Relaxed structures from a DFT study of these cases:
- an O vacancy with added 2 H near the interface of SiO2 on the polar faces of 4H-SiC
- an O vacancy near the interface of SiO2 on the polar faces of 4H-SiC

They can include metastable forms and reference structures, such as a clean host or a free molecule. Learned potentials proposed many of the starting structures, and made any amorphous part.

A periodic cell (C91H10O62Si120, charge +3, net moment 1 μB), relaxed in r2SCAN:
283
Lattice="11.0972 0 0 -0.4268 11.089 0 -0.8096 0.6209 25.9901" pbc="T T T"
C 0.834 5.321 0.41
C 4.028 4.623 0.48
C 4.905 1.627 0.615
C 3.15 7.616 0.621
C 10.823 0.099 0.739
C 7.934 1.029 0.716
C 1.865 2.379 0.703
C 6.133 6.85 0.686
C 8.252 9.019 0.69
C 2.301 10.547 0.71
C 9.97 3.028 0.787
C 6.998 3.879 0.754
C 9.14 6.063 0.828
C 0.159 8.289 0.784
C 5.276 9.802 0.756
Si 2.706 5.826 1.101
Si 3.604 2.88 1.216
Si 1.435 0.654 1.346
Si 6.568 2.162 1.329
Si 0.573 3.586 1.278
Si 5.711 5.12 1.29
Si 7.822 7.323 1.347
Si 4.875 8.077 1.341
Si 1.864 8.829 1.336
Si 7.009 10.312 1.26
Si 4.013 11.038 1.339
Si 8.689 4.303 1.398
Si -0.264 6.589 1.401
Si 9.952 9.498 1.376
Si 9.598 1.339 1.496
C 3.596 2.893 3.133
C 2.706 5.835 3.055
C 1.449 0.668 3.222
C 6.571 2.143 3.212
C 0.599 3.632 3.172
C 5.702 5.104 3.176
C -0.237 6.566 3.246
C 7.852 7.312 3.218
C 4.857 8.067 3.203
C 1.884 8.805 3.208
C 9.977 9.518 3.244
C 7.011 10.306 3.174
C 4.012 11.031 3.213
C 9.578 1.38 3.318
C 8.706 4.348 3.253
Si 6.148 0.424 3.846
Si 3.164 1.174 3.835
Si 5.286 3.378 3.826
Si 2.314 4.122 3.783
Si 7.412 5.59 3.847
Si 4.42 6.333 3.793
Si 1.472 7.071 3.825
Si 6.573 8.568 3.83
Si 0.191 1.904 3.875
Si 8.272 2.624 3.881
Si 10.422 4.842 3.861
Si 9.56 7.8 3.87
Si 3.586 9.307 3.851
Si 0.596 10.029 3.864
Si 8.703 10.745 3.892
C 6.152 0.414 5.736
C 3.167 1.171 5.735
C 5.294 3.377 5.723
C 2.322 4.125 5.697
C 10.427 4.847 5.739
C 7.422 5.593 5.731
C 4.429 6.339 5.697
C 1.476 7.072 5.718
C 9.57 7.802 5.749
C 6.573 8.562 5.722
C 3.59 9.303 5.74
C 0.187 1.905 5.756
C 8.277 2.628 5.755
C 0.605 10.031 5.753
C 8.707 10.752 5.767
Si 5.709 5.107 6.344
Si 1.465 0.671 6.383
Si 9.565 1.396 6.37
Si 6.567 2.134 6.366
Si 3.594 2.891 6.366
Si 0.623 3.63 6.361
Si 8.711 4.359 6.357
Si 2.743 5.841 6.362
Si -0.231 6.575 6.354
Si 7.849 7.324 6.352
Si 4.866 8.064 6.355
Si 1.891 8.798 6.373
Si 9.995 9.529 6.387
Si 6.998 10.276 6.387
Si 4.02 11.025 6.377
C 9.566 1.394 8.245
C 6.567 2.128 8.248
C 0.631 3.631 8.243
C 8.719 4.361 8.235
C 5.711 5.115 8.228
C -0.224 6.583 8.231
C 7.85 7.335 8.227
C 1.465 0.674 8.275
C 3.598 2.889 8.267
C 2.745 5.843 8.261
C 4.872 8.065 8.251
C 1.893 8.799 8.264
C 9.998 9.537 8.27
C 7 10.281 8.277
C 4.021 11.023 8.273
Si 10.028 3.109 8.845
Si 6.98 3.859 8.828
Si 9.153 6.117 8.82
Si 7.864 0.918 8.91
Si 4.87 1.652 8.932
Si 1.899 2.402 8.917
Si 4.021 4.609 8.909
Si 1.043 5.348 8.903
Si 6.153 6.832 8.881
Si 3.178 7.566 8.908
Si 0.188 8.301 8.895
Si 8.286 9.047 8.9
Si 5.297 9.784 8.917
Si 2.32 10.524 8.908
Si -0.673 11.267 8.903
C 10.044 3.098 10.711
C 6.974 3.854 10.679
C 9.153 6.127 10.669
C 7.869 0.927 10.821
C 1.898 2.415 10.824
C 4.028 4.614 10.816
C 1.043 5.348 10.814
C 6.156 6.836 10.779
C 3.184 7.573 10.815
C 0.184 8.3 10.786
C 8.285 9.051 10.795
C 5.299 9.789 10.822
C 2.318 10.53 10.799
C -0.677 11.28 10.795
C 4.869 1.656 10.86
Si 8.714 4.369 11.105
Si 1.46 0.684 11.417
Si 5.757 5.102 11.392
Si -0.27 6.569 11.404
Si 7.868 7.309 11.396
Si 1.885 8.808 11.425
Si 10 9.551 11.405
Si 9.574 1.432 11.463
Si 6.594 2.173 11.453
Si 3.589 2.91 11.506
Si 0.593 3.631 11.466
Si 2.753 5.853 11.461
Si 4.89 8.069 11.471
Si 7.008 10.288 11.451
Si 4.011 11.008 11.488
C 8.743 4.335 12.83
C 1.473 0.682 13.273
C 5.815 5.083 13.27
C -0.288 6.537 13.304
C 7.898 7.272 13.292
C 1.876 8.801 13.298
C 10.012 9.561 13.273
C 7.017 10.284 13.341
C 9.58 1.454 13.437
C 6.616 2.183 13.38
C 0.564 3.63 13.416
C 2.783 5.864 13.365
C 4.918 8.06 13.412
C 4.019 10.988 13.412
C 3.58 2.926 13.468
Si 7.63 5.444 13.811
Si 8.348 2.884 13.895
Si 10.191 4.801 13.867
Si 4.553 6.305 13.937
Si 1.416 7.08 13.911
Si 9.592 7.82 13.864
Si 0.612 10.05 13.901
Si 6.168 0.442 13.984
Si 3.157 1.155 13.982
Si 0.219 1.88 14.01
Si 5.345 3.419 13.974
Si 6.658 8.534 13.986
Si 3.553 9.227 14.044
Si 8.725 10.782 13.951
Si 2.244 4.204 14.054
C 8.71 4.414 15.158
H 1.254 7.154 15.358
O 9.538 7.949 15.495
O 0.665 10.216 15.546
O 6.086 0.486 15.601
O 2.948 1.034 15.612
O 5.524 3.629 15.603
O 4.81 6.168 15.564
O 6.993 8.571 15.618
O 8.738 10.525 15.584
O 0.42 1.664 15.668
O 1.994 4.494 15.668
O 3.329 8.967 15.66
Si 1.521 0.549 16.239
H 8.688 4.458 16.244
Si 8.494 9.013 16.155
Si 5.202 4.916 16.534
H 10.387 1.767 17.096
Si 2.417 5.159 17.093
O 2.472 6.771 17.093
Si 3.1 8.269 17.121
Si 6.239 0.795 17.168
O 7.447 1.857 17.371
O 3.888 4.574 17.415
O 6.288 5.277 17.677
O 8.784 8.954 17.726
O 4.888 1.482 17.765
O 4.566 8.22 17.787
O 1.199 11.5 17.845
O 6.112 10.448 17.879
O 10.026 1.561 17.971
O 2.104 9.111 18.088
O 1.512 4.632 18.332
Si 8.622 2.166 18.437
Si 5.596 9.109 18.641
O 8.782 3.776 18.705
O 8.963 6.494 18.8
Si 8.395 8.009 18.969
Si 1.495 10.333 18.952
O 6.79 8.103 19.073
Si 4.539 2.239 19.157
O 2.957 2.587 19.271
Si 5.846 5.074 19.265
O 5.436 3.527 19.456
Si 1.88 3.721 19.622
Si 8.664 5.114 19.6
H 4.802 5.997 19.7
O 0.101 9.997 19.716
O 8.186 1.4 19.801
O 4.867 9.593 19.988
O 0.476 3.109 20.172
O 7.172 5.271 20.192
O 2.508 10.688 20.186
O 4.961 1.201 20.317
O 9.055 8.603 20.326
Si 4.063 10.795 20.674
Si 10.09 9.721 20.836
O 2.485 4.633 20.873
O 9.712 4.976 20.873
Si 8.679 1.167 21.307
Si -0.533 3.635 21.321
O 9.3 11.007 21.388
O 9.517 2.501 21.739
O 1.127 6.703 21.732
O 7.37 0.929 22.244
Si 1.722 5.209 22.159
O -0.262 8.992 22.152
O 4.503 10.688 22.236
O 0.447 4.241 22.506
H 9.784 6.001 22.59
Si 0.271 7.625 22.687
Si 5.623 11.523 23.068
O -0.942 6.573 23.321
O 2.496 5.56 23.542
O 5.253 1.585 23.851
O 4.017 3.676 24.164
O 9.17 4.441 24.21
O 1.097 7.777 24.178
O 3.965 8.185 24.24
O 2.247 10.028 24.215
O 2.638 1.511 24.309
O 9.753 1.98 24.284
O 5.065 5.966 24.296
O 6.705 8.197 24.283
O 8.697 10.321 24.316
O 6.134 10.609 24.293
O -0.033 11.205 24.299
Si 3.673 5.152 24.608
Si 4.062 2.186 24.724
H 0.848 7.059 24.835
Si 5.345 7.478 24.817
Si 2.551 8.605 24.84
Si 7.297 9.648 24.831
Si 9.821 5.769 24.907
Si 1.463 11.293 24.861
Si 9.604 11.58 24.87
Si 8.828 3.056 25.066
O 7.453 2.111 25.304
O 8.579 6.705 25.359
H 1.017 2.979 25.594
H 6.237 4.487 25.65
H -0.696 8.907 25.679
H 4.467 10.443 25.651

A periodic cell (C91H10O62Si120, charge +3, net moment 1 μB), relaxed in r2SCAN:
283
Lattice="11.0972 0 0 -0.4268 11.089 0 -0.8096 0.6209 25.9901" pbc="T T T"
C 4.009 4.655 0.489
C 0.848 5.357 0.53
C 4.89 1.667 0.617
C 3.146 7.66 0.581
C 7.924 1.059 0.728
C 1.838 2.421 0.736
C 6.135 6.872 0.705
C 8.245 9.05 0.703
C 2.282 10.594 0.738
C 10.809 0.135 0.751
C 9.954 3.071 0.816
C 6.989 3.911 0.77
C 0.146 8.309 0.797
C 5.27 9.839 0.772
C 9.136 6.062 0.871
Si 2.668 5.886 1.091
Si 3.582 2.91 1.235
Si 6.555 2.192 1.335
Si 0.559 3.638 1.331
Si 5.703 5.153 1.308
Si 4.857 8.106 1.336
Si 1.862 8.853 1.327
Si 6.999 10.335 1.276
Si 1.419 0.691 1.375
Si 8.672 4.332 1.445
Si 7.824 7.343 1.359
Si 9.944 9.523 1.386
Si 4.001 11.069 1.352
Si 9.581 1.367 1.524
Si -0.273 6.614 1.458
C 3.581 2.918 3.147
C 2.7 5.866 3.064
C 1.432 0.693 3.245
C 6.557 2.164 3.22
C 0.58 3.651 3.213
C 5.688 5.126 3.189
C 7.844 7.333 3.233
C 4.844 8.09 3.205
C 1.873 8.827 3.21
C 7.001 10.329 3.188
C 3.999 11.058 3.225
C 9.564 1.404 3.339
C 8.688 4.361 3.291
C -0.256 6.592 3.29
C 9.966 9.541 3.256
Si 5.272 3.399 3.839
Si 2.301 4.153 3.798
Si 4.403 6.358 3.803
Si 1.464 7.095 3.84
Si 6.559 8.587 3.838
Si 6.134 0.444 3.858
Si 3.149 1.197 3.851
Si 0.177 1.925 3.905
Si 8.254 2.641 3.906
Si 10.405 4.864 3.894
Si 7.397 5.612 3.866
Si 9.546 7.826 3.894
Si 3.572 9.328 3.856
Si 0.586 10.048 3.875
Si 8.691 10.764 3.908
C 6.136 0.43 5.747
C 3.151 1.188 5.748
C 5.279 3.393 5.734
C 2.307 4.144 5.713
C 7.405 5.611 5.747
C 4.414 6.356 5.708
C 1.462 7.089 5.733
C 6.557 8.579 5.731
C 3.574 9.319 5.747
C 0.169 1.92 5.779
C 8.259 2.641 5.776
C 10.409 4.864 5.766
C 9.552 7.822 5.769
C 0.59 10.046 5.765
C 8.692 10.768 5.781
Si 1.449 0.686 6.397
Si 9.547 1.41 6.388
Si 6.549 2.148 6.381
Si 3.577 2.908 6.379
Si 0.607 3.646 6.379
Si 8.692 4.374 6.375
Si 5.691 5.124 6.357
Si 2.728 5.859 6.375
Si -0.247 6.593 6.37
Si 7.831 7.342 6.366
Si 4.849 8.079 6.364
Si 1.876 8.813 6.384
Si 9.981 9.546 6.401
Si 6.982 10.291 6.397
Si 4.003 11.04 6.387
C 5.692 5.124 8.239
C -0.242 6.595 8.245
C 7.831 7.345 8.238
C 1.447 0.684 8.287
C 9.548 1.404 8.261
C 6.548 2.138 8.261
C 3.58 2.899 8.279
C 0.614 3.642 8.259
C 8.699 4.37 8.25
C 2.728 5.854 8.273
C 4.855 8.075 8.259
C 1.876 8.809 8.274
C 9.982 9.548 8.283
C 6.983 10.292 8.286
C 4.003 11.033 8.282
Si 6.96 3.868 8.84
Si 9.134 6.127 8.831
Si 7.845 0.927 8.921
Si 4.851 1.661 8.942
Si 1.881 2.411 8.928
Si 10.009 3.119 8.858
Si 4.003 4.618 8.919
Si 1.025 5.358 8.915
Si 6.134 6.842 8.891
Si 3.16 7.576 8.917
Si 0.171 8.312 8.906
Si 8.269 9.057 8.908
Si 5.278 9.793 8.923
Si 2.302 10.533 8.916
Si -0.691 11.277 8.915
C 10.024 3.102 10.724
C 6.953 3.857 10.691
C 9.133 6.13 10.679
C 7.849 0.931 10.831
C 1.878 2.418 10.834
C 4.008 4.618 10.826
C 1.024 5.352 10.824
C 6.136 6.838 10.787
C 3.164 7.577 10.823
C 0.165 8.304 10.796
C 8.268 9.053 10.8
C 5.28 9.792 10.827
C 2.296 10.532 10.804
C -0.697 11.284 10.806
C 4.849 1.659 10.869
Si 8.691 4.373 11.112
Si 1.44 0.687 11.425
Si 5.736 5.105 11.402
Si -0.289 6.572 11.413
Si 7.848 7.312 11.401
Si 1.865 8.81 11.434
Si 9.981 9.553 11.413
Si 9.554 1.435 11.474
Si 6.573 2.173 11.465
Si 3.57 2.912 11.513
Si 0.574 3.634 11.475
Si 2.733 5.856 11.468
Si 4.87 8.071 11.477
Si 6.989 10.288 11.452
Si 3.988 11.007 11.489
C 8.724 4.329 12.837
C 1.452 0.68 13.279
C 5.794 5.079 13.28
C -0.309 6.535 13.312
C 7.879 7.269 13.295
C 1.855 8.797 13.306
C 9.992 9.56 13.28
C 6.999 10.277 13.335
C 9.559 1.452 13.447
C 6.593 2.174 13.397
C 0.542 3.627 13.423
C 2.76 5.861 13.371
C 4.897 8.056 13.416
C 3.991 10.98 13.405
C 3.559 2.922 13.47
Si 7.609 5.443 13.817
Si 8.326 2.88 13.905
Si 10.17 4.798 13.874
Si 4.528 6.302 13.943
Si 1.394 7.077 13.918
Si 9.571 7.818 13.871
Si 0.592 10.048 13.906
Si 6.141 0.421 13.971
Si 3.138 1.15 13.98
Si 0.2 1.877 14.018
Si 5.322 3.414 13.982
Si 6.636 8.529 13.985
Si 8.702 10.779 13.955
Si 2.224 4.198 14.056
Si 3.531 9.217 14.054
C 8.686 4.415 15.161
H 1.234 7.147 15.365
O 9.515 7.948 15.5
O 6.029 0.378 15.582
O 2.937 1.028 15.611
O 5.49 3.624 15.612
O 4.767 6.162 15.571
O 6.967 8.562 15.615
O 0.65 10.211 15.551
O 8.708 10.521 15.586
O 0.407 1.659 15.676
O 1.976 4.474 15.672
O 3.312 8.931 15.67
Si 1.512 0.542 16.24
H 8.662 4.46 16.246
Si 8.464 9.008 16.156
Si 5.167 4.913 16.54
Si 6.214 0.693 17.138
H 10.395 1.697 17.116
Si 2.384 5.128 17.102
O 2.411 6.741 17.118
Si 3.065 8.232 17.13
O 7.444 1.732 17.277
O 3.862 4.568 17.433
O 4.888 1.417 17.737
O 6.26 5.278 17.671
O 8.737 8.953 17.727
O 4.523 8.15 17.815
O 1.196 11.498 17.843
O 6.073 10.365 17.882
O 10.004 1.479 17.976
O 2.076 9.095 18.081
O 1.481 4.546 18.326
Si 8.58 2.097 18.358
O 8.7 3.721 18.492
O 8.937 6.448 18.667
Si 5.567 9.032 18.661
Si 8.382 7.953 18.941
Si 1.468 10.318 18.945
Si 4.579 2.175 19.131
O 6.774 8.037 19.081
O 3.003 2.533 19.246
Si 5.873 5.019 19.263
O 5.479 3.462 19.413
Si 8.68 5.04 19.429
Si 1.882 3.608 19.583
O 0.065 9.998 19.684
O 8.115 1.4 19.754
H 4.83 5.907 19.768
O 4.848 9.526 20.014
O 0.534 2.888 20.141
O 7.233 5.192 20.136
O 2.493 10.664 20.175
O 4.986 1.137 20.291
O 9.08 8.504 20.29
O 9.813 4.808 20.578
Si 4.045 10.748 20.67
Si 10.073 9.657 20.812
O 2.41 4.538 20.868
Si 8.607 1.099 21.25
Si -0.562 3.488 21.154
O 9.201 10.925 21.316
O 9.48 2.419 21.695
O 0.966 6.607 21.683
Si 1.555 5.15 22.06
O -0.237 9.001 22.113
O 7.312 0.911 22.216
O 4.457 10.678 22.242
O 0.331 4.118 22.446
Si 0.314 7.659 22.732
Si 5.579 11.51 23.069
H 10.183 4.214 23.516
O 2.415 5.557 23.506
O -0.732 6.824 23.639
H 2.1 6.58 23.678
O 1.579 7.806 23.803
O 5.212 1.579 23.863
O 3.989 3.712 24.125
O 9.534 4.464 24.241
O 2.567 1.621 24.34
O 9.788 2.022 24.29
O 5.001 6.037 24.28
O 6.776 8.191 24.327
O 4.09 8.352 24.287
O 2.341 10.172 24.283
O 8.686 10.372 24.32
O 6.121 10.605 24.287
O -0.032 11.215 24.318
Si 4.03 2.219 24.726
Si 3.688 5.159 24.661
Si 5.378 7.53 24.843
Si 2.597 8.681 24.773
Si 7.302 9.675 24.842
Si 1.457 11.36 24.895
Si 9.61 11.601 24.883
Si 10.015 6.003 24.972
Si 8.877 3.055 25.133
O 7.488 2.123 25.305
O 8.541 6.51 25.419
H 0.986 3.021 25.628
H 6.254 4.527 25.667
H -0.702 8.889 25.69
H 4.461 10.483 25.67

A periodic cell (C91H10O62Si120, charge +3, net moment 1 μB), relaxed in r2SCAN:
283
Lattice="11.0972 0 0 -0.4268 11.089 0 -0.8096 0.6209 25.9901" pbc="T T T"
C 4.015 4.651 0.486
C 0.854 5.353 0.527
C 4.896 1.663 0.614
C 3.152 7.656 0.578
C 10.815 0.132 0.748
C 7.93 1.055 0.725
C 1.844 2.417 0.733
C 6.141 6.868 0.702
C 8.25 9.046 0.699
C 2.287 10.59 0.734
C 9.96 3.067 0.813
C 6.995 3.908 0.767
C 0.152 8.305 0.794
C 5.276 9.835 0.768
C 9.142 6.059 0.868
Si 2.673 5.882 1.088
Si 3.588 2.907 1.232
Si 6.561 2.189 1.332
Si 0.564 3.634 1.327
Si 5.708 5.149 1.305
Si 4.863 8.103 1.333
Si 1.868 8.849 1.324
Si 7.005 10.331 1.272
Si 4.007 11.065 1.348
Si 1.425 0.687 1.371
Si 8.678 4.328 1.442
Si 7.83 7.34 1.355
Si 9.95 9.519 1.383
Si 9.587 1.363 1.521
Si -0.267 6.611 1.455
C 3.587 2.915 3.144
C 2.705 5.862 3.06
C 1.437 0.69 3.242
C 6.563 2.16 3.216
C 0.586 3.648 3.21
C 5.693 5.122 3.186
C 7.85 7.329 3.229
C 4.849 8.086 3.202
C 1.878 8.824 3.206
C 7.006 10.325 3.184
C 4.005 11.054 3.221
C 9.57 1.4 3.336
C 8.694 4.357 3.288
C -0.25 6.589 3.286
C 9.972 9.537 3.253
Si 3.155 1.193 3.847
Si 5.278 3.396 3.835
Si 2.307 4.149 3.795
Si 4.408 6.355 3.799
Si 1.47 7.091 3.837
Si 6.564 8.583 3.834
Si 6.14 0.44 3.854
Si 0.183 1.922 3.901
Si 8.259 2.638 3.903
Si 10.411 4.86 3.891
Si 7.403 5.608 3.863
Si 9.551 7.822 3.89
Si 3.578 9.324 3.853
Si 0.591 10.044 3.872
Si 8.696 10.761 3.904
C 6.141 0.426 5.744
C 3.156 1.184 5.745
C 5.284 3.389 5.731
C 2.313 4.14 5.709
C 7.41 5.607 5.744
C 4.42 6.352 5.705
C 1.468 7.086 5.73
C 6.562 8.575 5.728
C 3.58 9.316 5.744
C 0.174 1.916 5.776
C 8.265 2.637 5.773
C 10.415 4.86 5.762
C 9.558 7.818 5.765
C 0.596 10.042 5.762
C 8.697 10.764 5.777
Si 1.455 0.682 6.394
Si 9.553 1.407 6.385
Si 6.554 2.144 6.378
Si 3.583 2.904 6.376
Si 0.613 3.642 6.375
Si 8.698 4.37 6.371
Si 5.697 5.12 6.353
Si 2.734 5.855 6.372
Si -0.241 6.59 6.367
Si 7.837 7.338 6.363
Si 4.855 8.076 6.361
Si 1.882 8.81 6.381
Si 9.986 9.542 6.398
Si 6.987 10.287 6.394
Si 4.009 11.036 6.383
C 8.704 4.367 8.247
C 5.698 5.12 8.236
C -0.236 6.591 8.242
C 7.836 7.342 8.235
C 1.453 0.68 8.284
C 9.553 1.4 8.257
C 6.553 2.134 8.258
C 3.585 2.895 8.276
C 0.619 3.638 8.255
C 2.733 5.85 8.27
C 4.86 8.071 8.256
C 1.882 8.805 8.271
C 9.988 9.545 8.279
C 6.988 10.288 8.283
C 4.008 11.029 8.279
Si 6.965 3.864 8.837
Si 9.14 6.123 8.828
Si 7.85 0.923 8.918
Si 4.856 1.657 8.938
Si 1.886 2.407 8.925
Si 10.015 3.115 8.854
Si 4.008 4.615 8.916
Si 1.031 5.354 8.912
Si 6.139 6.838 8.887
Si 3.165 7.572 8.914
Si 0.176 8.308 8.903
Si 8.274 9.053 8.905
Si 5.284 9.789 8.92
Si 2.307 10.529 8.913
Si -0.686 11.273 8.912
C 10.03 3.098 10.72
C 6.958 3.853 10.688
C 9.139 6.126 10.676
C 7.854 0.927 10.827
C 1.883 2.415 10.83
C 4.013 4.615 10.823
C 1.029 5.348 10.821
C 6.142 6.835 10.784
C 3.169 7.573 10.82
C 0.17 8.3 10.792
C 8.273 9.049 10.797
C 5.285 9.788 10.823
C 2.301 10.529 10.801
C -0.692 11.281 10.802
C 4.854 1.655 10.866
Si 8.696 4.37 11.109
Si 1.445 0.683 11.421
Si 5.742 5.102 11.398
Si -0.284 6.569 11.409
Si 7.853 7.308 11.398
Si 1.87 8.806 11.43
Si 9.986 9.55 11.409
Si 6.995 10.284 11.448
Si 9.559 1.431 11.471
Si 6.578 2.17 11.461
Si 3.575 2.909 11.509
Si 0.579 3.63 11.472
Si 2.739 5.852 11.465
Si 4.875 8.068 11.473
Si 3.993 11.004 11.485
C 8.729 4.326 12.834
C 1.457 0.676 13.276
C 5.799 5.076 13.277
C -0.304 6.532 13.308
C 7.884 7.266 13.292
C 1.86 8.794 13.303
C 9.997 9.556 13.277
C 7.004 10.273 13.331
C 9.564 1.448 13.443
C 6.599 2.171 13.393
C 0.548 3.624 13.42
C 2.765 5.858 13.368
C 4.902 8.052 13.413
C 3.997 10.976 13.402
C 3.565 2.919 13.467
Si 7.614 5.439 13.815
Si 8.331 2.876 13.902
Si 10.175 4.795 13.871
Si 4.534 6.299 13.939
Si 1.399 7.073 13.915
Si 9.576 7.815 13.867
Si 0.597 10.044 13.903
Si 6.146 0.417 13.968
Si 3.143 1.147 13.977
Si 0.205 1.873 14.015
Si 5.327 3.41 13.979
Si 6.642 8.525 13.982
Si 8.707 10.775 13.951
Si 2.229 4.194 14.053
Si 3.536 9.214 14.05
C 8.691 4.412 15.158
H 1.239 7.144 15.362
O 9.52 7.944 15.497
O 0.655 10.207 15.548
O 6.034 0.375 15.579
O 2.942 1.025 15.608
O 5.495 3.621 15.609
O 4.772 6.159 15.568
O 6.972 8.558 15.612
O 8.713 10.517 15.582
O 0.412 1.655 15.673
O 1.982 4.472 15.669
O 3.317 8.929 15.666
Si 1.517 0.539 16.237
H 8.668 4.456 16.243
Si 8.469 9.005 16.153
Si 5.173 4.91 16.536
Si 6.219 0.69 17.134
H 10.399 1.691 17.109
Si 2.389 5.126 17.099
O 2.417 6.738 17.115
Si 3.071 8.23 17.127
O 7.448 1.73 17.274
O 3.868 4.566 17.43
O 4.892 1.411 17.733
O 6.267 5.275 17.666
O 8.742 8.95 17.723
O 4.529 8.147 17.811
O 1.201 11.495 17.84
O 6.079 10.363 17.879
O 10.009 1.474 17.969
O 2.083 9.093 18.078
O 1.487 4.545 18.324
Si 8.587 2.093 18.353
O 8.708 3.717 18.489
O 8.942 6.445 18.663
Si 5.573 9.03 18.657
Si 8.387 7.95 18.937
Si 1.474 10.316 18.942
Si 4.584 2.172 19.126
O 6.779 8.034 19.078
O 3.009 2.531 19.241
Si 5.879 5.015 19.258
O 5.486 3.458 19.406
Si 8.687 5.036 19.425
Si 1.888 3.605 19.58
O 8.122 1.396 19.749
O 0.07 9.995 19.681
H 4.837 5.904 19.762
O 4.853 9.523 20.009
O 0.54 2.885 20.137
O 7.24 5.188 20.131
O 2.498 10.662 20.172
O 4.991 1.134 20.287
O 9.085 8.501 20.286
O 9.819 4.805 20.574
Si 4.051 10.746 20.666
Si 10.078 9.654 20.809
O 2.416 4.534 20.866
Si 8.614 1.096 21.246
Si -0.556 3.485 21.15
O 9.207 10.921 21.313
O 9.486 2.416 21.692
O 0.973 6.603 21.678
Si 1.561 5.146 22.057
O -0.232 8.996 22.109
O 7.317 0.908 22.212
O 4.463 10.675 22.238
O 0.337 4.114 22.442
Si 0.321 7.654 22.728
Si 5.585 11.507 23.065
H 10.188 4.211 23.511
O 2.42 5.553 23.504
O -0.724 6.819 23.637
H 2.106 6.578 23.675
O 1.586 7.804 23.797
O 5.218 1.576 23.861
O 3.995 3.709 24.121
O 9.541 4.461 24.237
O 2.572 1.618 24.337
O 9.792 2.019 24.287
O 5.006 6.034 24.277
O 6.782 8.187 24.324
O 4.096 8.35 24.284
O 2.346 10.169 24.28
O 8.692 10.368 24.317
O 6.127 10.602 24.282
O -0.026 11.212 24.315
Si 4.036 2.216 24.723
Si 3.693 5.156 24.658
Si 5.383 7.527 24.84
Si 2.603 8.678 24.769
Si 7.308 9.671 24.838
Si 1.462 11.357 24.892
Si 9.615 11.598 24.88
Si 10.021 5.999 24.97
Si 8.882 3.051 25.13
O 7.493 2.119 25.302
O 8.546 6.507 25.416
H 0.992 3.016 25.625
H 6.259 4.524 25.664
H -0.696 8.885 25.687
H 4.466 10.479 25.666
